DFT results

Task: estimate the DFT (PBEsol) result for rhombohedral In$_5$Al$_2$P$_4$As$_3$ (space group R3m, rhombohedral) (+2.4% (0001) biaxial strain) (remark: without LO-TO splitting).
Answer: top zone-centre optical mode 423 1/cm